First-principles data

formula & space group & functional & result \\
\hline
Rb2NpCl2F4 & C2/m & r²SCAN+rVV10 shifted to the HSE06 gap & refractive index for 589 nm light polarised parallel to the b-axis 1.51; real part of the refractive index for E ∥ c at 589 nm 1.51; RI (589 nm, ⊥ bc plane) 1.57 \\
Sr2RhAu3Ge4 & P-4m2 & DFT-r2SCAN & imaginary part of the interband dielectric function at 3 eV 8.3; imaginary part of the interband dielectric function at 5 eV 7.0 \\